First-principles data

| formula | case | functional | remark | result |
|---|---|---|---|---|
| SiO2(101) (α-cristobalite, single SiOH: 4.9 nm⁻²) | C atom (in C9H17N2Zr; bonded to 3 H and N; one of 4 alike) of the adsorbed product of the step O-H* + ZrCp(NMe2)3 → O-Zr(C5H5)(NMe2)2* + HNMe2, coverage 0.61 per nm² | r²SCAN+rVV10 | the product may have lower forms | shortest C–H bond length 1.09 Å; longest C-H bond distance 1.10 Å; carbon–nitrogen bond length 1.44 Å; perpendicular height above the outermost heavy atom of the adsorbate-free substrate 3.1 Å |
| 0.5 ML O(3-fold hollow)/Mo(110)-(2×1) | C atom (bonded to 3 H and C; one of 2 alike) of intact adsorbed acetone, coverage 0.89 per nm² | r²SCAN+rVV10 | - | shortest C–H bond length 1.09 Å; longest C-H bond distance 1.10 Å; length of the C–C bond 1.48 Å; perpendicular height above the outermost heavy atom of the adsorbate-free substrate 2.6 Å |
| 0.25 ML O(hcp)/Ru(0001)-(2×2) | C atom (in C2H6N; bonded to 3 H and N; C-N 1.46 Å) of the adsorbed product of the step SiMe3(NMe2) → SiMe3* + NMe2*, coverage 0.99 per nm² | r²SCAN+rVV10 | the product may have lower forms | shortest C–H bond length 1.09 Å; longest C-H bond distance 1.13 Å; perpendicular height above the outermost heavy atom of the adsorbate-free substrate 1.3 Å |
| amorphous Al2O3 surface at a coverage of 7.2 OH per nm² | C atom (bonded to 3 H and N; one of 3 alike) of intact adsorbed NMe3, coverage 0.90 per nm² | r²SCAN+rVV10 | one small patch, and a learned potential made the glass; the surface is metastable, as it has a lower form | shortest C–H bond length 1.09 Å; longest C-H bond distance 1.10 Å; carbon–nitrogen bond length 1.48 Å; perpendicular height above the outermost heavy atom of the adsorbate-free substrate 0.5 Å |
| HfO2(001) (monoclinic, aminated, 3.8 bridging NH2 + 3.8 bridging OH per nm²) | C atom (in C6H18HfN3; bonded to 3 H and N; one of 6 alike) of the adsorbed product of the step N-H* + Hf(NMe2)4 → N-Hf(NMe2)3* + HNMe2, coverage 0.95 per nm² | r²SCAN+rVV10 | the surface is metastable, as it has a lower form; the product may have lower forms | shortest C–H bond length 1.09 Å; longest C-H bond distance 1.11 Å; carbon–nitrogen bond length 1.44 Å; perpendicular height above the outermost heavy atom of the adsorbate-free substrate 1.9 Å |
| β-Si3N4(0001) slab terminated by 6.0 NH2 and 6.0 NH per square nanometer of surface | C atom (bonded to 3 H and N; one of 6 alike) of intact adsorbed Al(NMe2)3, coverage 0.67 per nm² | r²SCAN+rVV10 | - | shortest C–H bond length 1.09 Å; longest C-H bond distance 1.10 Å; carbon–nitrogen bond length 1.45 Å; perpendicular height above the outermost heavy atom of the adsorbate-free substrate 3.0 Å |
| gaseous tetrakis(dimethylamido)tin (Sn(NMe2)4) | C atom (bonded to 3 H and N; one of 8 alike), isolated molecule | r²SCAN+rVV10 | - | shortest C–H bond length 1.09 Å; longest C-H bond distance 1.10 Å; carbon–nitrogen bond length 1.45 Å |
| bare, unpassivated (100) TiN | C atom (bonded to 3 H and Ga, and to Ti of the surface) of intact adsorbed GaMe3, coverage 0.86 per nm² | r²SCAN+rVV10 | - | shortest C–H bond length 1.09 Å; longest C-H bond distance 1.10 Å; carbon–gallium bond length 2.02 Å; C(adsorbate)-Ti(surface) bond distance 2.67 Å; perpendicular height above the outermost heavy atom of the adsorbate-free substrate 2.6 Å |
| bare, unpassivated (110) RuAl | C atom (in C2H5; bonded to 2 H and C, and to 2 Ru of the surface) of reacted ZnEt2 (split into C2H5Zn (on Ru) and C2H5 (on Ru)), coverage 1.00 per nm² | r²SCAN+rVV10 | other products may be lower | shortest C–H bond length 1.10 Å; longest C-H bond distance 1.16 Å; length of the C–C bond 1.50 Å; min. C-Ru bond length (to surface) 2.21 Å; distance from C to the farthest surface Ru atom bonded to it 2.30 Å; perpendicular height above the outermost heavy atom of the adsorbate-free substrate 1.8 Å |